r2SCAN predicts that a Ga atom (bonded to 5 O; 3.75 Å from the defect) at an O vacancy holding one H (charge -1; as H on metal; the missing O was bonded to 3 In and 1 Zn; nearest metals In at 1.9 Å, In at 2.2 Å, In at 2.2 Å, In at 2.4 Å and Zn at 2.9 Å) in In-Ga-Zn oxide (amorphous, 4:2:3 metal atomic ratio) (remark: not checked against measurements; a learned potential made the glass; it may ionize in a larger cell; metals trap two of the electrons, and in HSE06 such forms are almost never as stable as charge +1; without the cell's charged background, about 0.2 eV higher per unit of positive charge; with the core hole its sign may differ) has an initial-state Ga 1s binding-energy shift (relative to its element's mean in the defect-free film) of -0.27 eV and an initial-state Ga 1s binding-energy shift (relative to the same atom without the defect) of -0.07 eV.
LDA + Kubo-Greenwood on PBEsol geometries gives vacancies created by randomly removing N atoms in tantalum nitride in Fm-3m (2.9 per 100 lattice sites, or 6% of the N sites, atoms at rest, averaged over directions) (remark: not checked against measurements; may be somewhat high, as the method gives the perfect crystal a resistivity too; the perfect host distorts too; part may come from the host's own distortion) a residual resistivity of 57.2 μΩ cm and a residual resistivity per defect concentration of 20 μΩ cm per % of sites.
HSE06 on r2SCAN geometries gives a Zn atom (bonded to 4 O; 3.58 Å from the defect) at an O vacancy (charge 0; the missing O was bonded to 1 In, 1 Ga and 2 Zn; nearest metals Ga at 1.7 Å, In at 1.9 Å, Zn at 2.4 Å, Zn at 2.9 Å and Zn at 2.9 Å) in In-Ga-Zn oxide (amorphous, 3:1:2 metal atomic ratio) (remark: such values missed their lab check; a learned potential made the glass; includes a lasting rearrangement of the glass) a quadrupole coupling C_Q of ⁶⁷Zn of 27.0 MHz.
transition-state theory on r2SCAN+rVV10 gives the reaction O-H* + SiPh(OMe)3 → O-SiPh(OMe)2* + MeOH (SiPh(OMe)3 = trimethoxy(phenyl)silane) on methylated amorphous SiO2 (a model of SiOCH), with 2.8 Si-CH3 and 1.4 OH per nm² (1.45 nm² cell, gas at 10 Pa) (remark: not checked against measurements; one patch of a glass that a learned potential made; the slab may have a lower form) a Arrhenius activation energy of desorption of the gaseous product (250 °C) of 0.33 eV, a log10 of the prefactor of desorption of the gaseous product in s⁻¹ (250 °C) of 15.4 and a log10 of the rate constant of desorption of the gaseous product in s⁻¹ (250 °C) of 12.2.
r2SCAN + Boltzmann transport predicts that gallium in Cmcm (remark: the lattice has imaginary phonons at 295 K in one or more functionals) has a phonon-limited resistivity at 373 K (along a) of 15.3 μΩ cm, a phonon-limited resistivity at 373 K (along b) of 12.8 μΩ cm, a phonon-limited resistivity at 373 K (along c) of 9.95 μΩ cm and a phonon-limited resistivity at 373 K (averaged over directions) of 12.3 μΩ cm.
LC-ωPBE-D3(BJ)/SMD//B3LYP-D4 gives the wet-etch step in which aqueous F⁻ breaks the Ge-Si bond of the SiGe cluster model Ge(SiH3)2(OH)-SiH3 (3 further explicit waters, etchant at 1 mol/L, associative path) (remark: this method missed its lab check; the change with temperature is unreliable; ωB97M-V's barriers for Ge and SiGe are far above those from measured etch rates) a log10 of the Eyring rate per bond in s⁻¹ (80 °C, 1 mol/L of etchant) of -12.4.
harmonic transition-state theory on optB88-vdW//rev-vdW-DF2 predicts that O2* dissociation to 2 O* on Rh(111) pre-covered with 11.9 O atoms/nm² (1.01 nm² cell) (remark: the same calculation in rev-vdW-DF2 missed its lab check on clean surfaces' barriers; any barrier to entering the layer is left out) has a log10 of the reaction probability per collision from the gas (300 °C, if the layer doesn't block it) of -4.4.
harmonic transition-state theory on RPBE//rev-vdW-DF2 gives the elementary step SiF2* → SiF* + F* on the Si termination of C54-TiSi2(111) at 17.6 nm⁻² Si precoverage (1.36 nm² cell) (remark: the surface itself rearranges; the layer rearranges into a lower form than its reference; the layer has a lower arrangement that the search missed; the barrier may be far too high, as the path may not begin at the reactant's lowest pose; the search may have missed a lower arrangement of the layer) a log10 of the forward rate constant in s⁻¹ (200 °C) of -5.9, a log10 of the forward rate constant in s⁻¹ (300 °C) of -2.6, a log10 of the forward rate constant in s⁻¹ (400 °C) of -0.4 and a log10 of the backward rate constant in s⁻¹ (300 °C, per site at unit coverages) of 1.1.
optB88-vdW//rev-vdW-DF2 predicts that the reaction MoI2* → MoI* + I* on Mo(110) (remark: the same calculation in rev-vdW-DF2 missed its lab check; a bond is so stretched that an adsorbate may be little more than its pieces) has an activation barrier from the adsorbed reactant of 0.40 eV.
r2SCAN predicts that Mg at the (10-12)[1-210] symmetric tilt grain boundary of hcp Ru (one solute atom per 0.69 nm²) (remark: only its sign was checked against measurements) has a Rice-Wang change in the work of separation per solute atom (negative if embrittling) (solute left where the cleavage finds it) of -0.36 eV and a change in the work of separation per area (solute left where the cleavage finds it) of -0.08 J/m².
RPBE predicts that an isolated Au atom on pristine Pnma-NiSi(010) (b < a, c) (including any reaction with the surface) (remark: the same calculation in r2SCAN+rVV10 missed its lab check; it reacts with the surface, and a lower structure may well be missing; the thin slab distorts; the surface is metastable, as it has a lower form) has a binding energy against the free atom (positive if bound) of 3.00 eV.
r2SCAN+rVV10//rev-vdW-DF2 gives the loss of one Cl atom from adsorbed Al(CH2CHCH2)Cl to the Al/Ir-terminated IrAl(110) surface, leaving Al(CH2CHCH2)* and Cl* (remark: the same calculation in rev-vdW-DF2 missed its lab check) an activation barrier from the adsorbed reactant of 1.04 eV.
LAK on r2SCAN geometries predicts that an O atom (bonded to 1 In and 2 Ga; 3.88 Å from the defect) at interstitial H (charge -1; as H on metal; nearest metals In at 1.8 Å, In at 2.1 Å, Ga at 2.9 Å, In at 3.0 Å and Ga at 3.4 Å) in In-Ga-Zn oxide (amorphous, 2:3:1 metal atomic ratio) (remark: such values missed their lab check; a learned potential made the glass; usually not the lowest form at this charge) has a quadrupole coupling C_Q of ¹⁷O of 5.48 MHz.
r2SCAN predicts that Cl on O's site in amorphous InGaZnO4 (at an O site originally bonded to Ga at 1.89 Å, Ga at 1.89 Å, In at 2.20 Å) (remark: a learned potential made the glass; not checked against measurements; one site in one model) has a reaction energy of filling the O vacancy (negative if favourable) (from ½Cl2, charge 0 when empty and +1 when filled, Fermi level at the conduction band minimum) of -1.98 eV and a reaction energy of filling the O vacancy (negative if favourable) (from ½Cl2, charge +2 when empty and +1 when filled, Fermi level at the conduction band minimum) of -0.74 eV.
rev-vdW-DF2//r2SCAN+rVV10 predicts that the reaction SiCl3CH3(g) → SiCl2CH3* + Cl* (dissociative adsorption; SiCl2CH3 goes to the C atom and Cl to the Si atom) at an atom of a step's edge and the lower terrace's nearest (bare Si and bare C) on H-covered 4H-SiC(000-1) with bilayer steps, apart from the reacting sites (2.62 nm² cell) (remark: not checked against measurements) has an adsorption energy before reaction (negative if bound) of -0.66 eV and a reaction energy (from the separated reactants to the product) of -1.06 eV.
B2GP-PLYP-D3(BJ)//ωB97X-D3(BJ) gives gaseous PbOF (name: fluorooxolead) (remark: not checked against measurements; a ground state's spin is unsure) an adiabatic ionization energy of 9.90 eV.
HSE06 gives Ge on S's site in zinc-blende CdS in F-43m (with the pure elements as reservoirs) (remark: not checked against measurements) a formation energy with Fermi level in mid gap of 4.12 eV, a most stable charge with Fermi level in mid gap of 2 e, a formation energy with Fermi level at valence band top (charge +4) of 0.36 eV, a formation energy with Fermi level at valence band top (charge +2) of 2.02 eV, a formation energy with Fermi level at valence band top (charge 0) of 4.15 eV and a formation energy with Fermi level at valence band top (charge -1) of 5.87 eV.
PBEsol on rescaled r2SCAN geometries gives a freestanding 1.24 nm (111) film of copper in Fm-3m (6 atomic layers, 300 K, current along [10-1]) (remark: not checked against measurements) a ballistic conductance per width (Fermi level shifted by -0.2 eV) of 18.9 G₀/nm, a ballistic conductance per width (Fermi level shifted by -0.1 eV) of 19.1 G₀/nm, a ballistic conductance per width (Fermi level shifted by +0.1 eV) of 19.8 G₀/nm and a ballistic conductance per width (Fermi level shifted by +0.2 eV) of 20.1 G₀/nm.
r2SCAN+rVV10//rev-vdW-DF2 predicts that chd adsorbed on Al-terminated RuAl(100) precovered with 9.3 Al per nm² (1.07 nm² cell, chd: 1,3-cyclohexadiene) (remark: the same calculation in rev-vdW-DF2 missed its lab check on clean surfaces) has an adsorption energy (negative if bound) of -1.70 eV and a change in adsorption energy from the clean surface (positive if weaker) of -0.01 eV.
r2SCAN gives the Au vacancy on Au-terminated fluorite AuAl2(100) (ideal cut, lowest-energy termination) (remark: this method missed its lab check on pure metals' adatoms; its lowest form is 2 × Au vacancy plus Au on Al's site plus Al adatom; a lower path may exist; this ideal face wouldn't be stable in equilibrium) a migration barrier of 0.85 eV, an activation energy of diffusion, formation plus migration (stoichiometric crystal at 300 °C) of 1.01 eV and a saddle-point energy relative to the unreconstructed defect of 0.67 eV.
r2SCAN+rVV10 gives monoclinic (P21/c) HfO2 with Sn on 6.25% of the cation sites (stress-free, one quasi-random Hf30Sn2O64 cell) (remark: not checked against measurements) a mean optical permittivity of 4.57.
r2SCAN on HSE06 geometries predicts that C_i in cubic diamond (carbon) (charge +1, spin 1/2, about D2 symmetry, nucleus: C with 3 C at 1.28 to 1.41 Å, part of the defect and with the most spin, mean of 2 alike) has a net spin on the atom (in its Voronoi cell) of 0.374 electrons.
rev-vdW-DF2 predicts that the reaction 6 Mo(s) + Si2H6(g) → 2 Mo3Si(s) + 3 H2(g) (remark: not checked against measurements) has an electronic reaction energy of -2.99 eV, a reaction free energy with each gas at 1 bar (200 °C) of -3.95 eV, a reaction free energy with each gas at 1 bar (300 °C) of -4.12 eV and a reaction free energy with each gas at 1 bar (400 °C) of -4.30 eV.
HISS predicts that a stack of HfO2 on GaAs(110) (interface 1, the upper (110) face of GaAs against HfO2) (remark: one small model of the interface; the same calculation in HSE06 missed its lab check) has a valence band offset (VBM of GaAs less that of amorphous HfO2) of 3.95 eV and a conduction band offset (CBM of amorphous HfO2 less that of GaAs) of 0.78 eV.